Calculated properties

compound, symmetry, theory, calculated electronic band gap [eV]
Ba3Mn4As2P4, Pmm2, r2SCAN meta-GGA, 0.19